Compound & System & Method & Remark & Result \\
\hline
N2O* dissociation into N2* + O* on the Rh(111) surface at an acac coverage of 1.9 nm⁻² & 1.57 nm² cell, acac: acetylacetonate & rev-vdW-DF2 & not checked against measurements & reaction energy (each species adsorbed separately) -2.49 eV \\
CH2OH(a) → CH2(a) + OH(a) on the iridium (100) surface & - & optB88-vdW//rev-vdW-DF2 & not checked against measurements & reaction energy (each species adsorbed separately) -0.60 eV \\
ZrO2 in non-crystalline form & reaction Zr-O + HBr → Zr-Br + H-O of one molecule with one Zr-O bond, at one 2.18 Å bond picked as typical, with the attacked Zr bonded to 7 O, and the leaving O to 3 Zr at angles of 102° and 103° to the bond & rev-vdW-DF2 on r2SCAN+rVV10 geometries & the same calculation in r2SCAN+rVV10 missed its lab check on reaction energies; a learned potential made the glass; other bonds change too; the search is unsure in glasses with a metal; the attacked bond doesn't fully break & reaction energy (from the free gas and the empty glass, negative if favourable) 1.67 eV \\
amorphous TeO2 & reaction Te-O + NH3 → Te-NH2 + H-O of one molecule with one Te-O bond, mean over 3 typical bonds & PBE0-D3(BJ) on r2SCAN+rVV10 geometries & the same calculation in r2SCAN+rVV10 missed its lab check on reaction energies; a learned potential made the glass; many such bonds gave no path; at some sites the attacked bond doesn't fully break; at some sites the search may have missed a lower form & reaction energy (from the free gas and the empty glass, negative if favourable) 0.92 eV \\
hydroxylated bixbyite In2O3(111), with 3.4 bridging OH per nm² & reaction O-H* + GaCl3 → O-GaCl2* + HCl (first ligand exchange), 1.78 nm² cell & r2SCAN+rVV10 & not checked against measurements; other bonds change too & reaction energy (from the separated reactants to the separated products) -1.12 eV; reaction energy (from the separated reactants to the adsorbed products, before desorption) -1.30 eV; desorption energy of the gaseous product 0.18 eV \\
elementary step AlI2* → AlI* + I* on the Al/Cu-terminated θ-CuAl2(101) surface & - & r2SCAN+rVV10//rev-vdW-DF2 & this method puts whole depositions too far uphill & reaction energy (each species adsorbed separately) -0.34 eV \\
reaction ZrHCp2Cl* → ZrCp2Cl* + H* on Al-terminated D023-ZrAl3(110) & - & optB88-vdW//rev-vdW-DF2 & this method puts whole depositions too far uphill & reaction energy (each species adsorbed separately) 0.21 eV \\
(-111) surface of monoclinic HfO2, hydroxylated with 2.3 terminal and 2.3 bridging OH per nm² & reaction O-H* + GeCl4 → O-GeCl3* + HCl (first ligand exchange), 1.31 nm² cell & rev-vdW-DF2//r2SCAN+rVV10 & not checked against measurements; other bonds change too & reaction energy (from the separated reactants to the separated products) -0.21 eV; reaction energy (from the separated reactants to the adsorbed products, before desorption) -0.81 eV; desorption energy of the gaseous product 0.59 eV \\
reaction Si2H6* → 2 SiH3* on Ru(10-15) precovered with 2.4 Me-amd per nm² & 1.69 nm² cell, Me-amd: N,N'-dimethylacetamidinate & rev-vdW-DF2 & not checked against measurements; an adsorbate has partly split; an adsorbed state may be short-lived; it may split as it lands & reaction energy (each species adsorbed separately) -0.67 eV \\
the reaction NiCl2* + SiH3* → NiCl* + SiH3Cl* on Ni/Si-terminated NiSi(010) (axes b < a < c) & - & optB88-vdW//rev-vdW-DF2 & this method puts whole depositions too far uphill; a pose with a barely broken bond is lower & reaction energy (each species adsorbed separately) -0.01 eV \\
OH-terminated α-cristobalite SiO2(101) (4.9 single silanols/nm²) & etch step (*CH2)2(*O)SiF + HF(g) + NH3(g) → (*CH2)(*O)SiF2 + *CH3 + NH3(g) (HF breaking the Si-C back bond, with NH3 as the proton's relay; CH2 in place of two of the site's O neighbours), 1.63 nm² cell & ωB97M-V//r2SCAN+rVV10 & not checked against measurements & reaction energy (from the separated reactants to the separated products) -0.97 eV; reaction energy (from the separated reactants to the adsorbed products, before desorption) -1.17 eV; desorption energy of the gaseous product 0.20 eV \\
amorphous Si28B24N54C8H10 cell representing SiBCN with 8 at.% H & reaction Si-C + CH3OH → Si-OCH3 + H-C of one molecule with one Si-C bond, at one 1.77 Å bond picked for a low product, with the attacked Si bonded to 2 N and 1 C, and the leaving C to 1 B and 2 Si at angles of 110° and 117° to the bond & r2SCAN on r2SCAN+rVV10 geometries & the same calculation in r2SCAN+rVV10 missed its lab check on reaction energies; the glass is a bond-switching model; other bonds change too; this glass's gap and easiest reactions may be those of defects; the molecule splits at another bond first; the attacked bond doesn't fully break & reaction energy (from the free gas and the empty glass, negative if favourable) -2.64 eV \\
*Pt(CH2CHCH2)2 → *Pt(CH2CHCH2)(CH2CHCH) + *H over Pt(111) & - & r2SCAN+rVV10//rev-vdW-DF2 & this method puts whole depositions too far uphill & reaction energy (each species adsorbed separately) -0.17 eV \\
hydroxylated Al2O3(0001) of the α phase, with 15.3 bridging OH groups per nm² & reaction O-H* + O-B(OH)2* → (O)2B(OH)* + H2O (condensation; following O-H* + BCl3 → O-BCl2* + HCl and then O-BCl2* + H2O → O-BCl(OH)* + HCl and then O-BCl(OH)* + H2O → O-B(OH)2* + HCl; the grafted B is bonded to one O of the surface), 1.37 nm² cell & r2SCAN+rVV10 & not checked against measurements & reaction energy (to the separated products) 1.22 eV; reaction energy (to the separated products, at the best site found) 1.15 eV; reaction energy (to the adsorbed products, before desorption) 1.35 eV \\
reaction HfH(cyclo[CCHCHCHCH])* → HfH* + cyclo[CCHCHCHCH]* on Hf/N-terminated HfN(100) & - & RPBE//rev-vdW-DF2 & this method puts whole depositions too far uphill & reaction energy (each species adsorbed separately) 2.07 eV \\
LiF (100) surface & ligand transfer F* + In(CH3)3 → CH3* + InF(CH3)2, which hands CH3 to a top Li atom (originally bonded to 5 F), 1.18 nm² cell & HSE06-D3(BJ)//r2SCAN+rVV10 & not checked against measurements; the ligand ends on another atom & reaction energy (from the separated reactants to the separated products) 2.24 eV \\